amorphous InGaZnO4 generated with a cooling rate of 270 K/ps, O atom (neighbours Ga at 1.93 Å (which has 5 O), Zn at 2.03 Å (5 O), In at 2.12 Å (6 O), In at 2.28 Å (6 O)), defect-free, quenched sample 5, rearranged to a lower-energy structure, broadened by 1 eV, energy axis aligned to the experimental ZnO peak
functional: LAK with a full core hole on r2SCAN geometries
remark: such values missed their lab check; a learned potential made the glass
onset energy of the oxygen K-edge NEXAFS spectrum at the 0.25 Mb level: 532.29 eV
intensity-weighted mean energy of the O K-edge absorption (528–548 eV): 538.53 eV
energy position of peak 1 of 3 in the O K-edge X-ray absorption near-edge structure: 534.3 eV
hν at the 2nd of 3 O K-edge absorption maxima: 537.6 eV
oxygen K-edge NEXAFS peak position (3rd peak out of 3): 539.6 eV